DFT results

| crystal | system | functional | remark | result |
|---|---|---|---|---|
| interstitial hydrogen in amorphous indium gallium oxide (In:Ga = 1:2) | S6 (180-atom structural model) | HSE06 (relaxed in HSE06) + transition-state theory with r2SCAN prefactors | a learned potential made the glass; the activation energy is too high, to judge by measurements | log10 of the defect diffusion coefficient in cm²/s at 100 °C, with the Fermi level at the CBM and trapping at charge -1 -17.3; log10 of the defect diffusion coefficient in cm²/s at 200 °C, with the Fermi level at the CBM and trapping at charge -1 -14.0; log10 of the defect diffusion coefficient in cm²/s at 300 °C, with the Fermi level at the CBM and trapping at charge -1 -11.9; log10 of the defect diffusion coefficient in cm²/s at 400 °C, with the Fermi level at the CBM and trapping at charge -1 -10.4 |
| low-density a-InGaZnO4 containing one V_O, ρ = 4.75 g cm⁻³ | S1 (168-atom structural model) | HSE06 (relaxed in HSE06) + transition-state theory with r2SCAN prefactors | a learned potential made the glass; not checked against measurements | log10 of the defect diffusion coefficient in cm²/s at 100 °C, with the Fermi level at the CBM and trapping at charge 0 -31.0; log10 of the defect diffusion coefficient in cm²/s at 200 °C, with the Fermi level at the CBM and trapping at charge 0 -24.7; log10 of the defect diffusion coefficient in cm²/s at 300 °C, with the Fermi level at the CBM and trapping at charge 0 -20.5; log10 of the defect diffusion coefficient in cm²/s at 400 °C, with the Fermi level at the CBM and trapping at charge 0 -17.6 |
| interstitial H in amorphous In-Ga-Zn-O with an In:Ga:Zn atomic ratio of 1:4:1 | S3 (174-atom structural model) | HISS + transition-state theory with r2SCAN prefactors | a learned potential made the glass; the activation energy is too high, to judge by measurements | log10 D (cm²/s) at 100 °C, q = +1 -20.0; log10 D (cm²/s) at 200 °C, q = +1 -16.1; log10 D (cm²/s) at 300 °C, q = +1 -13.6; log10 D (cm²/s) at 400 °C, q = +1 -11.8 |
| interstitial H in amorphous In-Ga-Zn-O with an In:Ga:Zn atomic ratio of 4:2:3 | S2 (168-atom structural model) | HISS + transition-state theory with r2SCAN prefactors | a learned potential made the glass; the activation energy is too high, to judge by measurements; the highest saddle's energy is only estimated | log10 D (cm²/s) at 100 °C, q = +1 -21.6; log10 D (cm²/s) at 200 °C, q = +1 -17.2; log10 D (cm²/s) at 300 °C, q = +1 -14.3; log10 D (cm²/s) at 400 °C, q = +1 -12.3 |
| amorphous In2O3 containing an H_i defect | S1 (180-atom structural model) | HSE06 + transition-state theory with r2SCAN prefactors | a learned potential made the glass; the activation energy is too high, to judge by measurements | log10 D (cm²/s) at 100 °C, q = +1 -16.6; log10 D (cm²/s) at 200 °C, q = +1 -13.6; log10 D (cm²/s) at 300 °C, q = +1 -11.6; log10 D (cm²/s) at 400 °C, q = +1 -10.2 |
| vacant O site in amorphous In–Zn oxide (In:Zn = 1:1) | average of all samples | HSE06 (relaxed in HSE06) + transition-state theory with r2SCAN prefactors | a learned potential made the glass; not checked against measurements | log10 of the defect diffusion coefficient in cm²/s at 100 °C, with the Fermi level at the CBM and trapping at charge 0 -18.3; log10 of the defect diffusion coefficient in cm²/s at 200 °C, with the Fermi level at the CBM and trapping at charge 0 -14.9; log10 of the defect diffusion coefficient in cm²/s at 300 °C, with the Fermi level at the CBM and trapping at charge 0 -12.6; log10 of the defect diffusion coefficient in cm²/s at 400 °C, with the Fermi level at the CBM and trapping at charge 0 -11.1 |
| interstitial H in amorphous In-Ga-Zn-O with an In:Ga:Zn atomic ratio of 1:3:6 | S4 (154-atom structural model) | HSE06 (relaxed in HSE06) + transition-state theory with r2SCAN prefactors | a learned potential made the glass; the activation energy is too high, to judge by measurements | log10 of the defect diffusion coefficient in cm²/s at 100 °C, with the Fermi level at the CBM and trapping at charge -1 -19.6; log10 of the defect diffusion coefficient in cm²/s at 200 °C, with the Fermi level at the CBM and trapping at charge -1 -15.5; log10 of the defect diffusion coefficient in cm²/s at 300 °C, with the Fermi level at the CBM and trapping at charge -1 -12.8; log10 of the defect diffusion coefficient in cm²/s at 400 °C, with the Fermi level at the CBM and trapping at charge -1 -10.9 |
| an O vacancy in amorphous Ga-Zn oxide (Ga:Zn = 1:1) | 162-atom sample no. 4 | HISS + transition-state theory with r2SCAN prefactors | a learned potential made the glass; not checked against measurements; corrected for the glass's own relaxation | log10 D (cm²/s) at 100 °C, q = +2 -30.6; log10 D (cm²/s) at 200 °C, q = +2 -24.2; log10 D (cm²/s) at 300 °C, q = +2 -20.0; log10 D (cm²/s) at 400 °C, q = +2 -17.1 |
| V_O in a-Ga2O3 | S6 (180-atom structural model) | HISS + transition-state theory with r2SCAN prefactors | a learned potential made the glass; not checked against measurements; corrected for the glass's own relaxation | log10 of the defect diffusion coefficient in cm²/s at 100 °C, with the Fermi level at the CBM and trapping at charge 0 -37.3; log10 of the defect diffusion coefficient in cm²/s at 200 °C, with the Fermi level at the CBM and trapping at charge 0 -29.5; log10 of the defect diffusion coefficient in cm²/s at 300 °C, with the Fermi level at the CBM and trapping at charge 0 -24.5; log10 of the defect diffusion coefficient in cm²/s at 400 °C, with the Fermi level at the CBM and trapping at charge 0 -21.0 |
| vacant O site in amorphous In–Ga oxide (In:Ga = 1:5) | S1 (180-atom structural model) | DD-PBE0 + transition-state theory with r2SCAN prefactors | a learned potential made the glass; not checked against measurements | log10 D (cm²/s) at 100 °C, q = +2 -23.6; log10 D (cm²/s) at 200 °C, q = +2 -19.0; log10 D (cm²/s) at 300 °C, q = +2 -15.9; log10 D (cm²/s) at 400 °C, q = +2 -13.8 |
| V_O in a-In-Ga-Zn-O (In:Ga:Zn = 1:1:2) | S7 (162-atom structural model) | HSE06 + transition-state theory with r2SCAN prefactors | a learned potential made the glass; not checked against measurements; corrected for the glass's own relaxation | log10 D (cm²/s) at 100 °C, q = +2 -21.2; log10 D (cm²/s) at 200 °C, q = +2 -16.9; log10 D (cm²/s) at 300 °C, q = +2 -14.2; log10 D (cm²/s) at 400 °C, q = +2 -12.4 |
| an O vacancy in amorphous In-Zn oxide (In:Zn = 1:5) | 150-atom sample no. 6 | r2SCAN + transition-state theory | a learned potential made the glass; not checked against measurements | log10 of the defect diffusion coefficient in cm²/s at 100 °C, with the Fermi level at the CBM and trapping at charge 0 -15.5; log10 of the defect diffusion coefficient in cm²/s at 200 °C, with the Fermi level at the CBM and trapping at charge 0 -12.6; log10 of the defect diffusion coefficient in cm²/s at 300 °C, with the Fermi level at the CBM and trapping at charge 0 -10.8; log10 of the defect diffusion coefficient in cm²/s at 400 °C, with the Fermi level at the CBM and trapping at charge 0 -9.5 |